At the transition-state theory on r2SCAN+rVV10 level, the reaction C8H11O3Si* + H* → C8H12O3Si at a full inhibitor layer of trimethoxy(phenyl)silane (bound by SiPh(OMe)3 + H* → SiC8H11O2* + CH4O; 1.8 per nm²) on amorphous Al2O3 with 7.2 OH per nm² (1.11 nm² cell) (remark: this method missed its lab check on layers' densities and losses; one patch of a glass that a learned potential made; the slab has a lower form) shows a base-10 logarithm of the product desorption rate constant in s⁻¹ at 250 °C of 7.3.
According to transition-state theory on r2SCAN+rVV10, the reaction O-H* + RuCpEt(CO)2 → O-RuEt(CO)2* + CpH (RuCpEt(CO)2 = dicarbonyl(cyclopentadienyl)(ethyl)ruthenium) at a full inhibitor layer of acetic acid (bound by AcOH + OH* → C2H3O2* + H2O; 3.4 per nm²), less one molecule per cell, on amorphous SiO2 with 4.1 OH per nm² (1.45 nm² cell, gas at 10 Pa) (remark: not checked against measurements; one patch of a glass that a learned potential made; the slab has a lower form; with estimated vibrations) has a base-10 logarithm of the product desorption rate constant in s⁻¹ at 250 °C of 7.8 and a log10 of the reactive sticking coefficient at 250 °C of -13.2.
According to transition-state theory on ωB97M-V//r2SCAN+rVV10, the reaction [C4H10O3P]H* + HfI4 → [C4H10O3P]HfI3* + HI at a full inhibitor layer of butylphosphonic acid (bound by BuPO3H2 + OH* → PC4H10O3* + H2O; 3.3 per nm²) on amorphous HfO2 with 6.7 OH per nm² (1.19 nm² cell, gas at 10 Pa) (remark: not checked against measurements; one patch of a glass that a learned potential made; with estimated vibrations) has a base-10 logarithm of the product desorption rate constant in s⁻¹ at 250 °C of 9.6.
At the transition-state theory on HSE06-D3(BJ)//r2SCAN+rVV10 level, the reaction [C4H10O3P]H* + Hf(NMe2)4 → [C4H10O3P]Hf(NMe2)3* + HNMe2 (Hf(NMe2)4 = tetrakis(dimethylamido)hafnium) at a full inhibitor layer of butylphosphonic acid (bound by BuPO3H2 + OH* → PC4H10O3* + H2O; 4.5 per nm²), less one molecule per cell, on hydroxylated (-111) surface of monoclinic ZrO2, with 4.5 bridging OH groups per nm² (1.33 nm² slab cell, gas phase at 10 Pa) (remark: not checked against measurements; a chelated product may be lower; the reference layer relaxed to a lower form; with estimated vibrations) shows a base-10 logarithm of the product desorption rate constant in s⁻¹ at 250 °C of 8.8.